Formula; Symmetry; Case; Theory; Remark; Result
bare monoclinic HfO2(-111); -; reaction AlMe2(OiPr) → AlMe(OiPr)* + Me* (dissociative adsorption), 1.31 nm² cell; r2SCAN+rVV10; -; change in the outward cell dipole on forming the adsorbed products, relative to the surface before the step 0.05 e Å
gas-phase reaction SiBr4 + CH3C(O)OH → SiBr3OC(CH3)(O) + HBr; -; -; PW6B95-D3(BJ)//ωB97X-D3(BJ); "the same calculation in ωB97M-V missed its lab check on activation energies; part of the path wasn't followed, so the barrier may be higher"; Δ‡H at 298 K (singlet PES, referenced to separated reactants) 55.2 kJ/mol
4-atom Ti cluster on clean beta-phase Mo2N(001); -; most stable cluster geometry obtained, surface reaction not included; r2SCAN+rVV10; "this method missed its lab check; rests on an intact structure that is metastable against reacting with the surface; the slab's magnetism may be an artefact"; "energy released per atom when isolated adatoms aggregate into the cluster (positive if exothermic) 0.56 eV; energy to remove one atom from the cluster as an isolated adatom 1.05 eV"
a-Ga-Zn-O (cation ratio Ga:Zn = 1:1); -; "Zn atom (bonded to 5 O; to 4 O without the defect; 2.50 Å from the defect) at interstitial H (charge +1; as a hydroxyl; nearest metals Zn at 2.5 Å, Ga at 2.5 Å, Zn at 2.5 Å, Zn at 2.6 Å and Ga at 2.8 Å)"; HSE06 on r2SCAN geometries; "such values missed their lab check; a learned potential made the glass; includes a lasting rearrangement of the glass"; ⁶⁷Zn quadrupole coupling C_Q (eQV_zz/h) -15.6 MHz
GaAs; F-43m; Sb on As's site at the As core of the Lomer edge dislocation, Burgers vector 1/2⟨110⟩, line along ⟨110⟩, glide plane (001), core structure: 5/7 ring, one defect per 16.0 Å of line; DFT-r2SCAN; the crystal between the cell's cores is strongly sheared; "shortest interatomic distance to Sb at the core in charge state 0 2.63 Å; Löwdin atomic charge of Sb at the dislocation core (defect charge state 0) 0.22 e; distance r from the core center, most stable site, charge state 0 4.8 Å; ΔV/V (Voronoi) of its most favorable site in the clean core (q = 0) 9.0 %"
cubic boron nitride (BN); #216; C_B–S_N center, charge +1, spin 1/2, about C3v symmetry, nucleus: S with 3 B at 1.77 Å and 1 C at 1.99 Å, part of the defect, 1.99 Å from the atom with the most spin; DFT-HSE06; -; "³³S nuclear quadrupole coupling constant 6.60 MHz; EFG asymmetry (Vxx − Vyy)/Vzz 0.00; spin-up minus spin-down electron count in the atom's Voronoi cell 0.192 electrons; spin-up minus spin-down s occupation in the atom's PAW sphere 0.030 electrons; spin-up minus spin-down p occupation in the atom's PAW sphere 0.102 electrons; d contribution to the site's PAW-sphere spin magnetisation 0.023 electrons"
P42/nmc-phase ZrO2 whose cation sites are 12.5% Al and whose O sites are 3.12% vacant, the vacancies compensating the dopant; -; epitaxially strained to the (001) plane of the polar phase at +2% biaxial strain, in its own lowest-energy orientation, single Zr28Al4O62 SQS; r2SCAN+rVV10; "this method missed its lab check; the tetragonal cell is distorted, and is tetragonal only on average"; "⟨ε^S⟩, static relative permittivity 27.6; static permittivity normal to the film at fixed strain, with its fourfold axis in the film's plane 31.6; lowest principal clamped static permittivity ε^S 18.8; intermediate principal static dielectric constant at constant strain 31.1; highest principal static relative permittivity at constant strain 33.0"
pristine α-Al2O3(0001); -; "surface Al atom (bonded to 3 O, and to O of the adsorbate; 0.3 Å above the adsorbate-free surface's top heavy atom; one of 3 alike) beside intact adsorbed Ti(OMe)4, at a coverage of 0.73/nm²"; HSE06 ΔSCF on r2SCAN+rVV10 geometries; "its lab check passed, but had no case like this; its calibration, in a metal, may not carry over"; BE(Al 2p3/2) relative to E_vac of the surface prior to adsorption (single-line experimental calibration) 78.50 eV
amorphous In-Ga-Zn oxide (In:Ga:Zn = 2:1:1); -; "Zn atom (bonded to 4 O; 3.91 Å from the defect) at an O vacancy (charge 0; the missing O was bonded to 1 In and 2 Ga; nearest metals In at 1.6 Å, Ga at 1.7 Å, Ga at 2.2 Å, Zn at 3.4 Å and Zn at 3.5 Å)"; DFT-r2SCAN; "not checked against measurements; a learned potential made the glass; with the core hole its sign may differ"; "ΔEB(Zn 1s, initial state) with respect to the pristine-film Zn average 0.00 eV; change in the atom's initial-state Zn 1s binding energy on introducing the defect -0.16 eV"
the reaction Ti(CH3)2Cp2* → Ti(CH3)2(Cp)* + (Cp)* on Si/Ti-terminated C54-TiSi2(131) (axes a < b < c); -; -; rev-vdW-DF2; this method puts whole depositions too far uphill; reaction energy at infinite separation of the adsorbed species -2.27 eV
gaseous MnOF2; -; name: difluorooxomanganese; G0W0@ωB97X-D3(BJ)//ωB97X-D3(BJ); not checked against measurements; "ionisation energy of occupied level 7, counted from the highest, degenerate levels grouped 14.9 eV; ionisation energy of occupied level 8, counted from the highest, degenerate levels grouped 15.3 eV; ionisation energy of occupied level 9, counted from the highest, degenerate levels grouped 16.0 eV; ionisation energy of occupied level 10, counted from the highest, degenerate levels grouped 16.5 eV; ionisation energy of occupied level 11, counted from the highest, degenerate levels grouped 16.5 eV; ionisation energy of occupied level 12, counted from the highest, degenerate levels grouped 16.7 eV"
rutile tin dioxide; #136; calcium diffusing interstitially, path: the lowest for long-range travel along one line, charge +2; DFT-PBEsol; not checked against measurements; "E_mig 0.19 eV; migration volume (positive if pressure raises the barrier) 0.2 Å³; strain derivative of the migration barrier for biaxial strain in the (001) plane (tensile positive) -36 meV/%; strain derivative of the migration barrier for uniaxial stress along [100] (tensile strain positive) -7 meV/%"
tetragonal SrTiO3; I4/mcm; Ir on Ti's site, net spin 2 μB at charge +1 and 1 μB at charge 0; HISS; "depends on the cell's size; may include a distortion of the host itself; this method missed its lab check"; "(0/+) level relative to the valence band maximum 1.97 eV; donor ionization energy (0/+) 2.09 eV"
O vacancy with added 2 H near the interface of SiO2 on Si0.75Ge0.25(110) strained to Si; -; 0.3 Å deep in a-SiO2, measured from interface 1; HISS; "one site in one model; one charge is only metastable; the passivant doesn't stay bonded at the defect; the same calculation in HSE06 missed its lab check"; "defect transition level (+2/0) above EV of Si0.75Ge0.25 -1.20 eV; defect transition level (+1/0) above EV of Si0.75Ge0.25 -3.10 eV"
HfSiO4; I41/amd; F on O's site next to Si on Hf's site, charge +1; DFT-r2SCAN; "such values missed their lab check; the frozen core may make Si's shifts 10 to 20% too large"; "Si 2p EB(defective) − EB(pristine) in the initial-state picture for an atom 1.4 Å from the defect centre 2.91 eV; Si 2p EB(defective) − EB(pristine) in the initial-state picture for an atom 3.0 Å from the defect centre 0.91 eV; Si 2p EB(defective) − EB(pristine) in the initial-state picture for an atom 3.2 Å from the defect centre 0.78 eV; Si 2p EB(defective) − EB(pristine) in the initial-state picture for an atom 4.2 Å from the defect centre 0.82 eV"
gaseous SH; -; name: sulfanyl radical; G0W0@ωB97X-D3(BJ)//ωB97X-D3(BJ); not checked against measurements; ionisation energy of occupied level 7, counted from the highest, degenerate levels grouped 23.2 eV